Task: estimate the transition-state theory on optB88-vdW//r²SCAN+rVV10 result for the reaction HfCp(OMe)3 → Hf(C5H5)(OMe)2* + OMe* (HfCp(OMe)3 = (cyclopentadienyl)trimethoxohafnium) on clean c-TaN(100), distorted (1.54 nm² cell, gas at 10 Pa) (remark: r2SCAN+rVV10 missed its lab check on sticking probabilities; a structure isn't fully relaxed; its electronic state is in doubt; the ideal slab's distortion is peculiar to this cell; with estimated vibrations).
Answer: log10 of the rate constant of the reaction from the adsorbed state in s⁻¹ (250 °C) -3.8

Task: estimate the transition-state theory on optB88-vdW//r²SCAN+rVV10 result for the reaction O-[C6H15Si]* + HfCl4 → O-HfCl3* + [C6H15Si]Cl at a full inhibitor layer of (tert-butyl)(dimethylamino)dimethylsilane (bound by SiMe2(tBu)(NMe2) + H* → SiC6H15* + C2H7N; 2.1 per nm²) on amorphous SiO₂ with 4.1 OH/nm² (1.45 nm² cell, gas at 10 Pa) (remark: not checked against measurements; one patch of a glass that a learned potential made; the slab has a lower form; with estimated vibrations).
Answer: log10 of the rate constant of the reaction from the adsorbed state in s⁻¹ (250 °C) -10.3

Q: What does transition-state theory on rev-vdW-DF2//r²SCAN+rVV10 give for the reaction [C2H5S]* + Mo(CO)6 → [C2H5S]Mo(CO)5* + CO at a full inhibitor layer of ethanethiol (bound by EtSH → C2H5S* + ½ H2; 5.9 per nm²), less one molecule per cell, on bare Mo(110) (1.54 nm² cell, gas at 10 Pa) (remark: not checked against measurements; from a constrained structure, not a true saddle; with estimated vibrations)?
A: The log10 of the rate constant of the reaction from the adsorbed state in s⁻¹ (250 °C) is -0.2 and the log10 of the reaction probability per collision (250 °C) is -17.0.

Task: estimate the transition-state theory on rev-vdW-DF2//r²SCAN+rVV10 result for the reaction HfI4 → HfI3* + I* at a full inhibitor layer of acetic acid (bound by AcOH → C2H3O2* + ½ H2; 7.6 per nm²) on bare Ru(0001) slab (1.57 nm² cell, gas at 10 Pa) (remark: not checked against measurements; from a constrained structure, not a true saddle; the inhibitors move aside, over an unknown barrier; the top may be a constrained point on the way into the layer; with estimated vibrations).
Answer: log10 of the rate constant of the reaction from the adsorbed state in s⁻¹ (250 °C) -0.5

Task: estimate the transition-state theory on HSE06-D3(BJ)//r²SCAN+rVV10 result for the reaction MoCl5 → MoCl4* + Cl* at a full inhibitor layer of benzoic acid (bound by PhCOOH + OH* → C7H5O2* + H2O; 4.5 per nm²), less one molecule per cell, on amorphous Al₂O₃ with 7.2 OH/nm² (1.11 nm² cell, gas at 10 Pa) (remark: not checked against measurements; from a constrained structure, not a true saddle; one patch of a glass that a learned potential made; the slab has a lower form; with estimated vibrations).
Answer: log10 of the rate constant of the reaction from the adsorbed state in s⁻¹ (400 °C) 0.4

Task: estimate the transition-state theory on optB88-vdW//r²SCAN+rVV10 result for the reaction Mo(CO)3(cht·H)* + H2 → MoH(CO)3* + cht·H2 on amorphous TiO₂ with 4.1 OH·nm⁻² following the surface reaction O-H* + Mo(cht)(CO)₃ → O-Mo(CO)₃(cht·H)* (1.46 nm² cell, gas at 10 Pa) (remark: not checked against measurements; one patch of a glass that a learned potential made; with estimated vibrations).
Answer: log10 of the rate constant of the reaction from the adsorbed state in s⁻¹ (250 °C) 1.2

Task: estimate the transition-state theory on ωB97M-V//r²SCAN+rVV10 result for the reaction Ru(cymene)(chd·H)* + H2 → RuH(cymene)(chd·H)* + H* (with that H on an atom that held the fragment) on β-Si3N4(0001) with 6.0 OH and 6.0 NH per nm², carrying the product of O-H* + Ru(cymene)(chd) → O-Ru(cymene)(chd·H)* (1.50 nm² cell, gas at 10 Pa) (remark: not checked against measurements; a lower path may exist; the slab has a lower form; with estimated vibrations).
Answer: log10 of the rate constant of the reaction from the adsorbed state in s⁻¹ (250 °C) 0.9

Q: What does transition-state theory on rev-vdW-DF2//r²SCAN+rVV10 give for the reaction O-[C6H11]* + Hf(NMe2)4 → O-Hf(NMe2)3* + [C6H11]NMe2 (Hf(NMe2)4 = tetrakis(dimethylamido)hafnium) at a full inhibitor layer of 3-hexyne (bound by hexyne + H* → C6H11*; 3.1 per nm²) on TiN(111) terminated by a full O overlayer where the next N plane would sit, with one H per three O (1.62 nm² cell, gas at 10 Pa) (remark: not checked against measurements; from a constrained structure, not a true saddle; other bonds change too; with estimated vibrations)?
A: The log10 of the rate constant of the reaction from the adsorbed state in s⁻¹ (250 °C) is -51.3.